Calculated properties

PBE0-D3(BJ) predicts that gaseous Y(SiH3)Cl2 has a Y-Si distance (centre to ligand) of 2.892 Å, a Y-Cl distance (centre to ligand) of 2.427 Å, an intrinsic atomic orbital charge on the central Y of 1.28 e and a Bader charge on the central Y of 2.05 e.